Computed values

formula & symmetry & system & functional & remark & density of states within about 0.4 eV of the Fermi level [states/eV per atom] \\
\hline
magnesium tin arsenide (Mg6SnAs) & Amm2 & Mg-site Ag (Ag_Mg) (next to 10 Mg and 2 Sn), x_Ag = 16.7% & DFT (LDA) & - & 0.317 \\
tantalum molybdenum sulfide (TaMoS4) & - & 2D sheet & DFT-r2SCAN & - & 0.396 \\
BiVP2Br2 & Pm & neutral Bi-on-V antisite, 24-atom cell & PBE+D3(BJ) & - & 0.366 \\
hafnium zirconium titanium nitride (Hf2ZrTiN4) & P2/m & N-site O (O_N) (next to 3 Hf, 2 Ti and 1 Zr), x_O = 12.5% & SCAN & - & 0.311 \\
magnesium copper oxide (Mg3CuO4) & Pm-3m & - & DFT (LDA) & - & 0.161 \\
HfPtSe3Te & P3m1 & Hf-site Ti (Ti_Hf), 1 in every 4 substituted & DFT-PBE & - & 0.289 \\
vanadium tantalum carbide (VTaC2) & I41/amd & Ta-site W (W_Ta), 1 in every 8 substituted & DFT-PBEsol & - & 0.507 \\
Ni-Cu-Al compound NiCuAl2 & P4/mmm & Cu-site Ag (Ag_Cu), x_Ag = 12.5% & DFT (LDA) & - & 0.234 \\
Cd2SSe & R-3m & Se-site Br (Br_Se), x_Br = 25% & optB86b-vdW & doubtful & 0.095 \\
tantalum niobium nitride (TaNb5N6) & Cm & Nb-site Mo (Mo_Nb) (site 1 of 5), 1 in every 15 substituted & DFT-PBEsol & - & 0.194 \\
GaAlNAs & P3m1 & neutral Al vacancy defect (Vac_Al), 36-atom supercell & DFT-PBEsol & - & 0.124 \\
Ir4In5Ga3 & P-43m & Cd substituting for Ga, 1 in 6 & DFT-r2SCAN & - & 0.409 \\
Cu4SbAs & P4mm & P substituting for As, 1 in 4 & optB88-vdW & - & 0.311 \\
In3P2As & I4/mmm & In-site Pb (Pb_In) (next to 4 As and 2 P), x_Pb = 6.67% & DFT (LDA) & - & 0.505 \\
HfTi2N3 & I4/mmm & O substituting for N (next to 4 Hf and 2 Ti), 1 in 15 & rSCAN & - & 0.381 \\
NbMoSSe3 & P3m1 & neutral Se-on-S antisite defect (Se_S), 24-atom supercell & GFN1-xTB (tight binding) & - & 0.542 \\
Ru-Cu-Al compound RuCuAl4 & I422 & neutral C in an interstitial position (C_i), 24-atom supercell & DFT-PBE & - & 0.411 \\
Hf4CN2 & Cmme & neutral C-on-N antisite defect (C_N) (site 2 of 2), 28-atom supercell & DFT-PBEsol & - & 0.463 \\
GeSiCSn & P63mc & - & DFT-r2SCAN & - & 0.051 \\
TiPtSTe3 & Pm & Te-site Se (Se_Te) (site 2 of 3), 1 in every 12 substituted & DFT (LDA) & - & 0.295 \\
Ta-Nb-Al compound TaNbAl6 & C2/m & Al-site Hg (Hg_Al) (next to 8 Al, 1 Nb and 3 Ta), 1 in every 18 substituted & DFT-PBEsol & - & 0.221 \\
tungsten molybdenum chromium carbide (W2MoCrC4) & Pmm2 & - & WC & - & 0.245 \\
alpha-SnO & - & at a (001) biaxial strain of -0.75% & DFT-r2SCAN & - & 0.035 \\
tin silicide (SnSi5) & P-3m1 & - & DFT-PBEsol & - & 0.107 \\